r2SCAN+rVV10 run on Si0.5Ge0.5(100)(2×1) with one Cl per dimer atom, etch step (*Ge)(*Si)SiCl2 + Cl2(g) → (*Si)SiCl3 + *GeCl (Cl2 breaking the Si-Ge back bond; once the site has reacted with 1 Cl2), 1.22 nm² supercell (remark: not checked against measurements; includes the strain of a crowded layer; one random arrangement of the alloy; other bonds change too) finished: reaction energy from the separated reactants to the product, at the best site found = -2.27 eV
DD-r2SCAN run on InGaZnO4 (P2/m), Al on Zn's site next to a vacancy of O, with its cations ordered, on the O site with 3 In + 1 Zn neighbours at a mean 2.12 Å, net spin 1 μB at charge +2 and 0 μB at charge +1, in a metastable form at charge +1 (remark: one charge is never the lowest (negative U); the pair isn't bound at some charges) finished: mass-weighted atomic displacement between the relaxed +2 and +1 charge states = 3.54 amu^½ Å, largest atomic displacement between the +2 and +1 charge states = 0.19 Å
optB88-vdW//r2SCAN+rVV10 run on clean W(110), reaction HfCp(NMe2)3 → Hf(C5H5)(NMe2)2* + NMe2* (HfCp(NMe2)3 = (cyclopentadienyl)tris(dimethylamido)hafnium) at a full inhibitor layer of butanethiol (bound by BuSH → C4H9* + S* + ½ H2; 2.7 per nm²), surface cell area 1.48 nm² (remark: not checked against measurements; the inhibitors move aside, over an unknown barrier) finished: E(adsorbed products) − E(separated reactants) = 0.18 eV
PBE0-D3(BJ)/SMD//B3LYP-D4 with no outer waters run on displacement of 2 H2O from aqueous [Co(H2O)6]³⁺ by one C2H7NO to form [Co(C2H7NO)(H2O)4]³⁺, ligand, in any protonation state: ethanolamine (remark: the same calculation in ωB97M-V/SMD missed its lab check; the method's mean absolute error on like measurements is 8.8 log units) finished: decadic logarithm of the complexation constant at 25 °C = 17.0
RPBE//rev-vdW-DF2 run on O2(ads) → 2 O(ads) on Ir(111) finished: activation energy from the adsorbed reactant = 0.13 eV, apparent activation energy relative to the gas-phase reactant = -0.73 eV
r2SCAN-D4//ωB97X-D3(BJ) run on loss of OH from Y(OH)3 to give Y(OH)2 in the gas phase (remark: not checked against measurements) finished: bond dissociation energy at 0 K = 5.15 eV
DD-PBE0 on HSE06 geometries run on m-zirconia, oxygen divacancy, charge -1, spin 1/2, on the O site with 4 Zr at a mean 2.21 Å and the O site with 4 Zr at a mean 2.21 Å, about Ci symmetry, nucleus: Zr with 7 O at 2.03 to 2.29 Å, 3.93 Å from the atom with the most spin, mean of 2 alike finished: Voronoi atomic spin population ρ = 0.002 electrons
harmonic transition-state theory on rev-vdW-DF2 run on the reaction cyclo[CCHCHCHCH]* → CHCHCHCHC* on Ni(111) (remark: this method missed its lab check on barriers) finished: log10 of the rate constant of the forward reaction in s⁻¹ at 200 °C = 7.0, log10 of the rate constant of the forward reaction in s⁻¹ at 300 °C = 8.0, log10 of the rate constant of the forward reaction in s⁻¹ at 400 °C = 8.7, lg(k_rev/s⁻¹) at 300 °C = 5.7
transition-state theory on rev-vdW-DF2//r2SCAN+rVV10 run on a-SiO2 (4.1 OH/nm²), Mo(CO)6 adsorbed on a full inhibitor layer of HCOOH (bound by HCOOH + OH* → CHO2* + H2O; 4.1 per nm²), lateral cell area 1.45 nm², under 10 Pa of gas (remark: not checked against measurements; one patch of a glass that a learned potential made; the slab has a lower form; with estimated vibrations) finished: log10(equilibrium coverage) of the molecularly adsorbed species at 250 °C, as a fraction of sites and with reactions neglected = -9.2
one-shot HSE06 on r2SCAN+rVV10 orbitals and geometries run on a free-standing (101) film of 8 cation layers cut from non-polar orthorhombic (Pbcn) HfO2, indexed on a 4.9 × 5.7 × 5.2 Å cell, bare (remark: this method missed its lab check; the k-mesh can miss a band edge) finished: ionisation energy from the bulk band edge (mean of both faces) = 7.95 eV
PBE0-D3(BJ) run on gas-phase reaction InH2(SiH3) → InH(SiH3) + H (remark: not checked against measurements) finished: ΔH_diss(298 K) of the bond = 280.9 kJ mol⁻¹, reaction entropy ΔSr (298 K, 1 bar) = 101 J/(mol K)
HSE06 on r2SCAN+rVV10 geometries run on rutile TiO2 with 2 Ti replaced by Al and 1 oxygen vacancy in a supercell of 16 formula units, lowest arrangement found, (110) film strained 50% of the way to the lattice of IrO2, space group Cm (remark: not checked against measurements; the rutile cell can't hold a distortion that may lower it; for one orientation of the dopants) finished: calculated Eg = 3.58 eV
DFT-HSE06 run on diamond cubic Si (Fd-3m), C on Si's site next to Sb on Si's site, charge 0, spin 1/2, about C3v symmetry, nucleus: Si with 1 C at 1.94 Å and 3 Si at 2.36 to 2.41 Å, 1.94 Å from the atom with the most spin, mean of 3 alike (remark: the isotropic part lacks core polarization) finished: ²⁹Si Fermi contact term = 11.3 MHz, anisotropic HF interaction constant b for ²⁹Si (defined by A∥ = a + 2b) = -0.58 MHz
PBEsol on HSE06 geometries run on 4H-silicon carbide, substitutional copper on the silicon site, 4H polytype, charge 0, spin 3/2, on the hexagonal site of Si, about C3v symmetry, nucleus: C with 3 Si at 1.86 to 1.87 Å and 1 Cu at 2.01 Å, 2.01 Å from the atom with the most spin, mean of 3 alike finished: A_iso(¹³C) = 12.6 MHz, ¹³C anisotropic hyperfine parameter b (A∥ = a + 2b) = 9.20 MHz, Voronoi atomic spin population ρ = 0.350 electrons
ωB97M-V//ωB97X-D3(BJ) run on the gas-phase dissociative ionization e⁻ + Nb(NtBu) → Nb + NtBu⁺ (rearranged) + 2 e⁻ (remark: not checked against measurements; unsure, as CCSD(T) disagrees) finished: thermochemical onset at 0 K = 11.05 eV
rev-vdW-DF2 run on reaction NH3* → NH2* + H* on Si-terminated ZrSi2(021) (axes c < a < b) (remark: not checked against measurements) finished: reaction energy with each species adsorbed separately = -1.08 eV